Calculated properties

We ran HSE06-D3(BJ)//r2SCAN+rVV10 on the reaction Al* + 3 F* + HBr(g) → AlF2Br(g) + HF(g) at the added Al atom (originally bonded to 5 F) on α-AlF3(01-12) with one added AlF3 unit (1.92 nm² cell) (remark: r2SCAN+rVV10 missed its lab check on which materials etch) and found that its overall reaction energy, normalised to the number of atoms removed is 3.33 eV. We ran PBE0-D3(BJ) on the gas-phase reaction AlMe(OH)2 → AlMe(OH) + OH and found that its d(Al-O) to the leaving ligand in the reactant is 1.699 Å, its overall Wiberg-Mayer bond order between the leaving ligand and the rest of the complex is 0.79, its relaxed force constant of the breaking bond is 392 N/m, its total Bader charge of the departing ligand in the reactant complex is -0.85 e and its electronic dissociation energy with fragments kept at their geometries in the reactant is 530 kJ/mol.